Computed values

Calculations on a dilute Al solute in IrPdB (Fdd2) with r2SCAN (remark: it replaces Pd) yield a ΔH_sol at saturation of -0.08 eV and a solute relaxation volume of -0.2 Å³ per solute atom.
Calculations on a sulfur vacancy in Al1 Cd1 S1 Sb1 (R3m, #160) (in the growth that favours it most) with r2SCAN+rVV10 with HSE06 band edges yield a formation energy in the +2 charge state with the Fermi level at the valence band maximum of 1.49 eV, a formation energy in the +1 charge state with the Fermi level at the valence band maximum of 1.78 eV, a formation energy in the 0 charge state with the Fermi level at the valence band maximum of 1.48 eV, a formation energy in the -1 charge state with the Fermi level at the valence band maximum of 2.50 eV and a formation energy in the -2 charge state with the Fermi level at the valence band maximum of 3.63 eV.
With HSE06, we obtain for a random solid solution of CuIn0.5Al0.5Te2 (I-42d, #122) a gap from the valence-band maximum to the conduction-band edge at zone-boundary k = (0.5, 0.5, 0) of 1.82 eV and an energy gap E_g from the VBM to the CB valley at k ≈ (0.06, 0, 1) of 2.00 eV.
Calculations on a tellurium vacancy in Ag2 Al1 Ga1 Te4 (I-4, #82) with HSE06 yield a (+2/0) defect level above the top of the valence band of 0.42 eV, a (+2/0) defect level below the bottom of the conduction band of 1.22 eV, a (0/−1) defect level above the top of the valence band of 0.93 eV, a (0/−1) defect level below the bottom of the conduction band of 0.72 eV, a (−1/−2) defect level above the top of the valence band of 1.14 eV and a (−1/−2) defect level below the bottom of the conduction band of 0.51 eV.